DFT results

InGaPAs (R3m, No. 160), neutral Ga vacancy defect, 28 atoms per supercell, pure elements as reference by SevenNet-0 (machine-learned potential) => defect formation enthalpy ΔHf 2.2 eV
GeSb2SeTe3 (R3m, No. 160), neutral native Ge interstitial, 28 atoms per supercell, pure elements as reference by rev-vdW-DF2 => defect formation enthalpy ΔHf 1.6 eV
α-quartz GeO2 (P3221), neutral O vacancy, 27-atom cell, O-rich by SevenNet-0 (machine-learned potential) => defect formation enthalpy ΔHf 3.6 eV
Hf4Co7Ge6 (hafnium cobalt germanide) (Im-3m, No. 229), neutral Hf vacancy defect, 34 atoms per supercell, pure elements as reference by PET-OMat-S (machine-learned potential) => defect formation enthalpy ΔHf 2.9 eV
chromium sulfide bromide (Pmmn, No. 59), neutral Cr vacancy defect, 36 atoms per supercell, pure elements as reference by rVV10 => defect formation enthalpy ΔHf 3.0 eV
Ge3Si5 (C2/c, No. 15), neutral Si vacancy defect (site 2 of 3), 32-atom cell, Si-rich growth conditions by PBEsol (remark: doubtful: it includes the strain energy of another functional's geometry) => defect formation enthalpy ΔHf 3.2 eV
TiTaAl6 intermetallic (P4/mmm, No. 123), neutral Ti vacancy defect, 32 atoms per supercell, pure elements as reference by PET-OMat-S (machine-learned potential) => defect formation enthalpy ΔHf 2.5 eV
Ge3Si (R3m, No. 160), neutral native Ge interstitial, 28-atom cell, Ge-rich growth conditions by r2SCAN+rVV10 => defect formation enthalpy ΔHf 4.3 eV
rock-salt ScSb (Fm-3m), neutral Sb vacancy, 32-atom cell, Sb-rich by MACE-MPA-0 (machine-learned potential) => defect formation enthalpy ΔHf 2.7 eV
Ag9InGaBi intermetallic (P3, No. 143), neutral native Ag interstitial, 36 atoms per supercell, pure elements as reference by LDA (remark: doubtful: it includes the strain energy of another functional's geometry) => defect formation enthalpy ΔHf -0.6 eV
YPtBi (F-43m), neutral Pt vacancy, 24-atom cell, from the pure elements by LAK (remark: doubtful: it includes the strain energy of another functional's geometry) => defect formation enthalpy ΔHf 1.8 eV
zircon-type yttrium orthovanadate, neutral vanadium-on-Y antisite, 36 atoms per supercell, pure elements as reference by PBE (remark: doubtful: it includes the strain energy of another functional's geometry) => defect formation enthalpy ΔHf 5.5 eV
Ge3SiO8 (P2, No. 3), neutral O vacancy defect (site 3 of 4), 24 atoms per supercell, pure elements as reference by PBEsol => defect formation enthalpy ΔHf 4.7 eV
HfTi3N4 (hafnium titanium nitride) (R-3m, No. 166), neutral native N interstitial, 32 atoms per supercell, pure elements as reference by PET-OMAD-S (machine-learned potential) => defect formation enthalpy ΔHf 4.4 eV
MgCd4ZnSe6 (magnesium cadmium zinc selenide) (Pm, No. 6), neutral Se vacancy defect (site 2 of 6), 24 atoms per supercell, pure elements as reference by MACE-MPA-0+D3(BJ) (machine-learned potential) => defect formation enthalpy ΔHf 2.6 eV
ZrTiN2 (zirconium titanium nitride) (P4/mmm, No. 123), neutral N vacancy defect (next to 4 Ti and 2 Zr), 32 atoms per supercell, pure elements as reference by PBE => defect formation enthalpy ΔHf 2.5 eV